Compound	Symmetry	Functional	Result
Np2Pt2In	P4/mbm	DFT-r2SCAN	maximum on-site magnetic moment 3.50 μB; spontaneous magnetization 0.00 T; magnitude of the spin polarization at the Fermi level 0.0 %; FM stabilisation energy against the most favourable competing order -26 meV per magnetic atom
Li$_{5}$Mn$_{4}$Ni$_{3}$Sn$_{4}$	P$\bar{4}$3m, no. 215	DFT-r2SCAN	maximum on-site magnetic moment 3.99 μB; spontaneous magnetization 0.84 T; magnitude of the spin polarization at the Fermi level 59 %; FM stabilisation energy against the most favourable competing order 104 meV per magnetic atom
KO$_{3}$Ru	R$\bar{3}$, no. 148	DFT-HSE06	maximum on-site magnetic moment 1.54 μB; spontaneous magnetization 0.00 T
AlMgO$_{4}$V	P4$_{1}$, no. 76	r2SCAN+U	maximum on-site magnetic moment 1.53 μB; spontaneous magnetization 0.00 T; FM stabilisation energy against the most favourable competing order -1 meV per magnetic atom